{"formula": "Heusler Co2MnSi", "case": "(110)-oriented surface, 3.9 Å film", "xc": "LDA", "work function [eV]": 5.0}
{"formula": "HfPtSi", "sg": "Pnma", "case": "(010) surface, 3.9 Å film", "xc": "PBE", "work function [eV]": 4.6}
{"formula": "Ni2InSb", "sg": "Pmn21", "case": "(100)-oriented surface, 7.6 Å film", "xc": "PBE", "work function [eV]": 4.4}
{"formula": "Ba2N (dibarium nitride)", "sg": "R-3m", "case": "(11-20)-oriented surface, 10.1 Å film", "xc": "r2SCAN+D3(BJ)+SOC", "work function [eV]": 2.1}
{"formula": "Y3Ru", "sg": "Pnma", "case": "(100) surface, 3.6 Å film", "xc": "PBEsol", "work function [eV]": 2.8}
{"formula": "TaTi2Se6", "sg": "C2/m", "case": "freestanding sheet, 2 layers", "xc": "rev-vdW-DF2", "work function [eV]": 5.2}
{"formula": "TiSnS4", "sg": "Cm", "case": "freestanding sheet, 3 layers", "xc": "LDA", "work function [eV]": 6.5}
{"formula": "FeB-type TiSi", "sg": "Pnma", "case": "(001) surface, 9.9 Å film", "xc": "RPBE", "work function [eV]": 4.0}
{"formula": "Ti2MoAl", "sg": "Fm-3m", "case": "(110)-oriented surface, 6.7 Å film", "xc": "PBE", "work function [eV]": 4.5}
{"formula": "hcp yttrium", "case": "(10-10)-oriented surface, 15.6 Å film", "xc": "LDA", "work function [eV]": 3.5, "experimental value": "Y (hcp, P63/mmc): work function = 3.1 eV (polycrystal)"}
{"formula": "TaW", "sg": "Cmme", "case": "(010)-oriented surface, 6.9 Å film", "xc": "PBEsol", "work function [eV]": 4.9}
{"formula": "RuCoNiGe6", "sg": "P3m1", "case": "(11-20)-oriented surface, 6.1 Å film", "xc": "PBE", "work function [eV]": 4.6}